- AlMgSc2(110) surface (space group Fm-3m), 9.7 Å film: PBEsol electronic density of states near the Fermi level (within about 0.2 eV) 0.970 states/eV per atom
- δ-TiH2 (space group Fm-3m), (111) surface, 10.2 Å film: optB88-vdW electron work function 4.36 eV
- alpha-Li3N, neutral H in an interstitial position (H_i), under +1% of biaxial strain in the (0001) plane, 32-atom cell: PBE maximum atomic displacement in the host lattice 0.625 angstrom
- L10 GaTi: revPBE electronic density of states near the Fermi level (within about 0.2 eV) 0.691 states/eV per atom, avg. Fermi velocity vF 4.272 10⁵ m/s
- FeSi-type RuSi(001) surface, 4.7 Å film: PBE+D2 electron work function 4.61 eV
- SbI3F8 (space group P-1): LDA (remark: doubtful: it includes the strain energy of another functional's geometry) formation energy per atom -1.85 eV/atom
- CaN2(100) surface (space group I4/mmm), 7.1 Å film: r2SCAN+D4 (remark: doubtful: it includes the strain energy of another functional's geometry) γ_surf 0.80 J/m^2
- InGa4P2Sb3 (space group Imm2): PBEsol atomic volume 26.0 Å³/atom
- cubic Ag2O (space group Pn-3m), (111) surface, 5.4 Å film: PBE+D3(BJ) ionization potential 5.38 eV
- NiPdSi2 (space group P2_1/m): PBEsol formation energy per atom -0.59 eV/atom
- CGe3 (space group P3m1), neutral H in an interstitial position (H_i), 36-atom cell: PBEsol electronic density of states near the Fermi level (within about 0.4 eV) 0.211 states/eV per atom
- C15 Co2Ta (space group Fd-3m), Mo on the Ta site (MoTa), 25% Mo: PBEsol electronic density of states near the Fermi level (within about 0.4 eV) 1.543 states/eV per atom, spin polarization P close to the Fermi level -9.91 %, highest spin moment of any atom 0.340 μB
- Heusler Co2FeIn(110) surface, 8.3 Å film: MACE-MPA-0 (machine-learned potential) γ_surf 1.54 J/m^2
- CuO2Zn, slab model of the (110) surface, about 8 Å thick ({110} on the underlying tetragonal axes), with Ge for the outermost Cu: HSE03 total magnetic moment per atom 0.12 μB/atom
- CdSr(110) surface (space group Pm-3m), 8.4 Å film: PBEsol electron work function 2.88 eV
- Ga4In2S5Se, 2D slab: PBEsol (remark: doubtful) ionization potential 5.97 eV